Calculated properties

crystal  symmetry  system  method  remark  result
amorphous In-Ga-Zn oxide (In:Ga:Zn = 5:1:3)  -  In atom (neighbours O at 2.08, 2.09, 2.15 and 2.32 Å; nearest metal Zn at 3.01 Å; 2.03 Å from the defect) with the most spin in its sphere at an O vacancy (charge +1; the missing O was bonded to 4 In; nearest metals In at 2.0 Å, In at 2.4 Å, In at 2.6 Å, In at 2.6 Å and Zn at 3.3 Å)  HSE06 on r²SCAN geometries  not checked against measurements; a learned potential made the glass; it may ionize in a larger cell; this method's Ga and In couplings were 30 to 70% too small in two measured radicals; the isotropic part lacks core polarization  isotropic ¹¹⁵In hyperfine coupling 3918 MHz; principal ¹¹⁵In hyperfine value (smallest in size) 3838 MHz; principal ¹¹⁵In hyperfine value (middle in size) 3838 MHz; principal ¹¹⁵In hyperfine value (largest in size) 4079 MHz
amorphous mixed oxide of indium, gallium and zinc in the atomic proportions 1:1:2  -  O atom (bonded to 1 In, 1 Ga and 2 Zn; 3.11 Å from the defect) at interstitial H (charge -1; as H on metal; nearest metals Ga at 1.6 Å, Ga at 2.4 Å, In at 2.4 Å, Zn at 2.5 Å and Zn at 3.2 Å)  r²SCAN  not checked against measurements; a learned potential made the glass; usually not the lowest form at this charge; without the cell's charged background, about 0.2 eV higher per unit of positive charge; with the core hole its sign may differ  initial-state O 1s binding-energy shift (relative to its element's mean in the defect-free film) 0.25 eV; initial-state O 1s binding-energy shift (relative to the same atom without the defect) 0.17 eV
indium gallium zinc oxide  No. 10  N_O, with its cations ordered, on the O site with 2 Ga + 2 Zn neighbours at a mean 1.99 Å, net spin 2 μB at charge +1 and 1 μB at charge 0, in a metastable form at charge 0  DD-r²SCAN  one charge is never the lowest (negative U)  mass-weighted displacement ΔQ between the charge states (+1/0) 2.29 amu^½ Å; largest displacement of an atom between the charge states (+1/0) 0.13 Å
bixbyite diindium trioxide  No. 206  As_In, on the 8a site with 6 O neighbours at a mean 2.18 Å  r²SCAN with HSE06 band edges  a lower state may be missing; a further charge may be stable  highest stable charge 2 e; lowest stable charge 1 e
one Ir atom on free-standing single-layer h-BN with a tetravacancy (one N and its three neighbours) where O replaces each of the 6 rim atoms  -  -  rev-vdW-DF2 on r²SCAN+rVV10 geometries  not checked against measurements; assumes that the spin changes freely  barrier to pass through the sheet from where it lands 0.61 eV
F adsorbed on clean Al(100), coverage 3.1 nm⁻²  -  removal of one surface atom as AlF(g), 1.27 nm² cell  r²SCAN+rVV10  not checked against measurements; a rebuilt layer, which a real surface needn't reach; an upper bound  removal energy (at the easiest site found, with any ligands taken from the surface) 2.66 eV
O vacancy near the amorphous La2O3/amorphous SiO2 interface  -  0.3 Å into the amorphous SiO2 from interface 1, total charge +1, reaction: H in the O vacancy → the vacancy + H on a nearby anion  r²SCAN + harmonic transition-state theory  one path at one site in one model; only H's modes are counted; no tunnelling; not checked against measurements  kinetic isotope effect on the forward rate, hydrogen over deuterium (at 125 °C) 2.3; kinetic isotope effect on the forward rate, hydrogen over deuterium (at 400 °C) 1.8
α-cristobalite SiO2(101) with 4.9 Q³ silanols per nm²  -  ordered monolayer of the silanetriol C11H24O3Si (O-H* + R-Si(OH)3 → O-Si(OH)2R* + H2O, R = undec-10-enyl)  BEEF-vdW on rev-vdW-DF2 geometries  not checked against measurements; the silanes aren't cross-linked; a small difference, which magnifies errors  reaction energy per added molecule (on going from 2.45 to 4.90 per nm², negative if favourable) -1.0 eV
gaseous Ga(vinyl)3  -  name: trivinylgallium  ωB97M-V//ωB97X-D3(BJ)  not checked against measurements  vertical ionization energy 9.71 eV; adiabatic ionization energy 8.73 eV; adiabatic electron affinity 0.21 eV; anion vertical detachment energy 0.71 eV
amorphous Al2O3 with 7.2 OH per nm²  -  reaction tBuCOOH → O2CtBu* + H* (by O-H scission; tBuCOOH = pivalic acid), 1.11 nm² cell  ωB97M-V//r²SCAN+rVV10  r2SCAN+rVV10 missed its lab check on barriers; one patch of a glass that a learned potential made; the slab has a lower form  transition-state energy (relative to the separated reactants) -1.17 eV
MoCp(CO)2 adsorbed on Mo(110) precovered with 11.4 O per nm²  -  1.75 nm² cell  rev-vdW-DF2  the layer has a lower arrangement that the search missed  shortest bond from adsorbate Mo to surface Mo 2.70 Å; shortest bond from adsorbate C to surface Mo 2.06 Å; shortest bond from adsorbate O to surface Mo 2.15 Å; longest Mo-C bond length within the adsorbate 2.36 Å; longest C-C bond length within the adsorbate 1.44 Å; longest C-O bond length within the adsorbate 1.35 Å
the gas-phase dissociative ionization e⁻ + PCl2(OSiMe3) → PCl2 + OSiMe3⁺ (rearranged) + 2 e⁻  -  -  r²SCAN-D4//ωB97X-D3(BJ)  not checked against measurements  thermochemical threshold energy at 0 K 10.29 eV
2,2,6,6-tetramethyl-3,5-heptanedione (enol) adsorbed on β-Si3N4(0001) with 6.0 F and 6.0 NH per nm²  -  coverage 0.67 per nm², intact  r²SCAN+rVV10  -  net Bader charge on the adsorbate 0.03 e; vacuum level shift on adsorption -0.59 eV
gaseous SnCl(CO)  -  name: carbonylchlorotin  ωB97M-V//ωB97X-D3(BJ)  not checked against measurements  adiabatic electron affinity 1.34 eV
reaction Ti(CH3CH(CH3)O)4(g) + Si2Cl6(g) + H2(g) → TiSi2(s) + 4 CH3C(CH3)O(g) + 6 HCl(g)  -  -  ωB97M(2) with measured sublimation enthalpies and rev-vdW-DF2's formation energy of the solid  the same calculation in ωB97M-V missed its lab check  reaction enthalpy at 298 K 8.94 eV
gaseous GeF3  -  name: trifluorogermyl radical  ωB97X-D3(BJ)  -  zero-point energy 0.177 eV
Te-doped polar orthorhombic HfO2 (Pca2₁) with Te on 6.25% of cation sites  -  stress-free, one quasi-random Hf30Te2O64 cell, uniform polarization reversal with the polar and spacer layers swapping roles  LDA  not checked against measurements  switching barrier 131.9 meV per formula unit; energy of the reversed state relative to the start, with the dopants left in place 0.0 meV per formula unit; spontaneous polarization (half the charge switched along c) 52.5 μC/cm²
Hf0.5Zr0.5O2 (polar orthorhombic Pca2₁) doped with Y on 6.25% of the cation sublattice and charge-balanced by vacancies on 1.56% of O sites  -  (001) film at -1% biaxial strain, one quasi-random Hf15Zr15Y2O63 cell, uniform polarization reversal with the polar and spacer layers swapping roles  LDA  the same calculation in r2SCAN+rVV10 missed its lab check; real films switch at far lower fields  intrinsic coercive field from the path's steepest slope (forward) 9.5 MV/cm; intrinsic coercive field from the path's steepest slope (backward) 7.0 MV/cm
reaction ScCl* → Sc* + Cl* on Al/Sc-terminated Al3Sc(111) precovered with 13.8 Al per nm²  -  1.16 nm² cell  rev-vdW-DF2  this method missed its lab check on clean surfaces' barriers  activation barrier from the adsorbed reactant 1.30 eV; reverse activation barrier from the separately adsorbed products 0.08 eV; energy of the transition state less that on the clean surface, both relative to the gas 0.74 eV
a vacancy of W in free-standing monolayer WSSe (Janus 2H)  -  -  rev-vdW-DF2  -  most stable charge with Fermi level in mid gap 0.00 e
elementary step CH3C(CH3)NH* + * → CH3C(CH3)N* + H* on TaSi2(10-12) with Si termination  -  -  harmonic transition-state theory on optB88-vdW//rev-vdW-DF2  the same calculation in rev-vdW-DF2 missed its lab check on barriers; the surface itself rearranges  log10 of the forward rate constant in s⁻¹ (200 °C) 4.8; log10 of the forward rate constant in s⁻¹ (300 °C) 6.4; log10 of the forward rate constant in s⁻¹ (400 °C) 7.5; log10 of the backward rate constant in s⁻¹ (300 °C, per site at unit coverages) 1.2; log10 of the reaction probability per collision from the gas (300 °C) 0.0
Hf0.5Zr0.5O2 (polar orthorhombic Pca2₁) doped with Al on 6.25% of the cation sublattice and charge-balanced by vacancies on 1.56% of O sites  -  (001) film at -1% biaxial strain, one quasi-random Hf15Zr15Al2O63 cell, single domain, axis 1 the long one and 3 along the polarization as counted from fluorite  GGA-PBEsol  not checked against measurements  elastic constant C44 68 GPa; elastic constant C55 66 GPa; elastic constant C66 109 GPa
hexagonal Laves phase zirconium dialuminide  -  -  r²SCAN+rVV10//rev-vdW-DF2  -  harmonic enthalpy of formation at 298 K -0.615 eV/atom
a Ga dangling bond (backed by three N) near the interface of SiO2 on the polar faces of GaN  -  0.7 Å into the GaN from interface 1, the Ga face, (0001), of GaN against SiO2, total charge 0, reaction: among the atoms of Ga• + HF, a step that breaks Ga-O, Ga-F, Ga-O and O-H and forms Ga-F and H-H  HSE  one path at one site in one model; an end point may not be fully relaxed; may include a change elsewhere in the stack; not checked against measurements  energy of the final state relative to the neutral dangling bond alone and HF in the gas -0.59 eV; reaction energy from separated reactants to separated products 0.66 eV
Si2Cl6 adsorbed on Si-terminated ZrSi2(021) (axes c < a < b)  -  -  rev-vdW-DF2  this method missed its lab check on binding energies  harmonic free energy of adsorption at 10 Pa (200 °C) 0.79 eV; harmonic free energy of adsorption at 10 Pa (300 °C) 1.05 eV; harmonic free energy of adsorption at 10 Pa (400 °C) 1.31 eV
monoclinic (P21/c) ZrO2 with Si on 6.25% of the cation sites  -  clamped to the polar phase's (001) plane at -1% biaxial strain, in its own lowest orientation, one quasi-random Zr30Si2O64 cell  r²SCAN  not checked against measurements; the monoclinic phase is strongly distorted  shortest edge of the pseudocubic cell 5.009 Å; middle edge of the pseudocubic cell 5.275 Å; longest edge of the pseudocubic cell 5.420 Å
an isolated pair of neutral Cr and Lu atoms  -  lowest electronic state found, the interaction energy over the bare nuclei's repulsion  scalar-relativistic r²SCAN  not checked against measurements  screening function (2.2 Å apart) -1.97e-05; screening function (2.4 Å apart) -6.68e-05
gas-phase ion-pair formation e⁻ + n-C3F7OCF=CF2 → n-C3F7⁺ + CF2CFO⁻ + e⁻  -  parent molecule: perfluoro(propyl vinyl ether)  PBE0-D3(BJ)//ωB97X-D3(BJ)  not checked against measurements  thermochemical threshold energy at 0 K 9.18 eV
TiClBr2 + Cl channel of gas-phase TiCl2Br2 dissociation  -  -  B2GP-PLYP-D3(BJ)//ωB97X-D3(BJ)  not checked against measurements  bond dissociation energy at 0 K 4.09 eV
gas-phase dissociation BeMe2⁺ → BeMe + CH3⁺  -  -  ωB97M-V//ωB97X-D3(BJ)  not checked against measurements  dissociation energy at 0 K 3.90 eV
thermal AB-cycle ALD of CoSi2 (A = Co(CH2CHCH2)(CO)3, B = SiH3CH3) on Si-terminated CoSi2(111)  -  doses: 10 Pa for 2 s then 100 Pa for 10 s, with 5 s purges  a mean-field microkinetic model on RPBE//rev-vdW-DF2 (worse than guessing on published processes)  this model missed its lab check; growth from the precursor alone may be false; the model has no sink for the precursor's carbon, so any that stays limits growth; no growth of CoSi2; that may be false, as this functional puts deposition too far uphill; not yet steady  net Co growth per cycle (400 °C) 0.00 atoms/nm²; net Si growth per cycle (400 °C) 0.00 atoms/nm²
clean (100) surface of silicon with p(2×2) ordering of buckled dimers  -  C atom (in C4H10N; bonded to 2 H, N and C; one of 2 alike) of reacted SiH3(NEt2) (split into SiH3 (on Si) and C4H10N (on Si)), coverage 0.85 per nm²  r²SCAN ΔSCF on r²SCAN+rVV10 geometries  not checked against measurements; other products may be lower  core-level C 1s binding-energy shift (relative to C bonded to 2 H, N and C in gaseous SiH3(NEt2)) -0.82 eV; initial-state part of the C 1s shift (relative to C bonded to 2 H, N and C in gaseous SiH3(NEt2)) 0.81 eV; final-state (screening) part of the C 1s shift (relative to C bonded to 2 H, N and C in gaseous SiH3(NEt2)) -1.63 eV